First-principles data

compound & space group & theory & remark & result \\
\hline
KSrBi & P4/nmm & PBEsol & - & highest phonon frequency at q = 0 for the cell used in the calculation 146.3 cm-1 \\
tetragonal AgCuIn$_2$Se$_4$ & I$\bar{4}$, No. 82 & r2SCAN & - & highest phonon frequency at q = 0 for the cell used in the calculation 211.0 cm-1; E$_{mix}$ (ref. CuInSe$_2$ and AgInSe$_2$, both I$\bar{4}$2d) 4.846 meV per atom \\
orthorhombic AlGaO$_4$Zn & Imma, No. 74 & r2SCAN & - & highest phonon frequency at q = 0 for the cell used in the calculation 741.6 cm-1; E$_{mix}$ (ref. ZnGa$_2$O$_4$ and ZnAl$_2$O$_4$, both Fd$\bar{3}$m) 7.420 meV per atom \\
orthorhombic BaCa$_3$O$_4$ & Cmmm, No. 65 & HSE06 & - & highest phonon frequency at q = 0 for the cell used in the calculation 498.8 cm-1 \\
monoclinic HfS$_4$Zr & P2/m, No. 10 & rVV10 & - & highest phonon frequency at q = 0 for the cell used in the calculation 325.0 cm-1; E$_{mix}$ (ref. HfS$_2$ and ZrS$_2$, both R$\bar{3}$m) 0.615 meV per atom \\
monoclinic HgSSeTe$_2$Zn$_3$ & Pm, No. 6 & LDA & - & highest phonon frequency at q = 0 for the cell used in the calculation 304.7 cm-1 \\
tetragonal dipotassium tetrabromopalladate & I4/mmm, No. 139 & MACE-MPA-0 (machine-learned potential) & - & highest phonon frequency at q = 0 for the cell used in the calculation 251.2 cm-1 \\
tetragonal Cd$_3$S$_2$Te & I$\bar{4}$m2, No. 119 & revPBE0 & - & highest phonon frequency at q = 0 for the cell used in the calculation 269.9 cm-1 \\
cubic Ca$_6$GeO$_2$Si & Fm$\bar{3}$m, No. 225 & HSE06 & - & highest phonon frequency at q = 0 for the cell used in the calculation 391.1 cm-1 \\
tetragonal Al$_4$Sb$_5$Sc & I$\bar{4}$, No. 82 & PBEsol & - & highest phonon frequency at q = 0 for the cell used in the calculation 299.1 cm-1 \\
triclinic Cu$_2$Hg$_2$In$_2$S$_3$Te$_3$ & P1, No. 1 & r2SCAN & - & highest phonon frequency at q = 0 for the cell used in the calculation 285.2 cm-1; E$_{mix}$ (ref. CuHgInTe$_3$ and CuHgInS$_3$, both Cm) 26.45 meV per atom \\
Cs2SnGeF2Br4 & Pm & PBEsol & doubtful: two programs disagree under PBEsol & highest phonon frequency at q = 0 for the cell used in the calculation 486.6 cm-1 \\